Simulation summary

Task: estimate the DFT-r2SCAN result for Co8Al7 (space group P4/m).
Answer: rigidity modulus 94 GPa and elastic modulus 241 GPa

Q: What does DFT-PBEsol give for Ba1 La11 (space group No. 164)?
A: The rigidity modulus is 18 GPa and the elastic modulus is 43 GPa.

Task: estimate the DFT-r2SCAN result for Ni1 Te2 Zr2 (space group No. 166).
Answer: rigidity modulus 18 GPa and elastic modulus 46 GPa

Task: estimate the DFT-r2SCAN result for Ca2MnO3 (space group P-3m1).
Answer: rigidity modulus 64 GPa and elastic modulus 166 GPa

Task: estimate the DFT-r2SCAN result for PbSn(BO3)2 (space group R-3).
Answer: rigidity modulus 50 GPa and elastic modulus 133 GPa

Q: What does DFT-r2SCAN give for Fe1 Ga1 (space group No. 62)?
A: The rigidity modulus is 34 GPa and the elastic modulus is 94 GPa.

Q: What does DFT-r2SCAN give for Sc2Hf2N3F2 (space group R-3m)?
A: The rigidity modulus is 69 GPa and the elastic modulus is 166 GPa.

Q: What does r2SCAN+rVV10 give for Ac1 Cs1 O2 (space group No. 166)?
A: The rigidity modulus is 31 GPa and the elastic modulus is 80 GPa.

Task: estimate the DFT-r2SCAN result for Hf3 Mo1 N6 Sc2 (space group No. 12).
Answer: rigidity modulus 168 GPa and elastic modulus 417 GPa

Task: estimate the DFT-r2SCAN result for C2 N1 Ta1 Zr2 (space group No. 164).
Answer: rigidity modulus 188 GPa and elastic modulus 459 GPa

Q: What does DFT-r2SCAN give for Mn1 P1 Sc1 (space group No. 63)?
A: The rigidity modulus is 66 GPa and the elastic modulus is 159 GPa.

Q: What does DFT-r2SCAN give for Ag1 Cu2 O4 Pt1 (space group No. 58)?
A: The rigidity modulus is 31 GPa and the elastic modulus is 86 GPa.

Task: estimate the DFT-r2SCAN result for N39 Nb6 Ti30 W1 (space group No. 162).
Answer: rigidity modulus 190 GPa and elastic modulus 467 GPa

Q: What does DFT-PBEsol give for nine-layer rhombohedral barium ruthenate?
A: The rigidity modulus is 45 GPa and the elastic modulus is 121 GPa.

Q: What does DFT-r2SCAN give for Al7BN8 (space group Cm)?
A: The rigidity modulus is 139 GPa and the elastic modulus is 344 GPa.

Q: What does DFT-PBEsol give for Pd6AlSnSi (space group P-6)?
A: The rigidity modulus is 47 GPa and the elastic modulus is 130 GPa.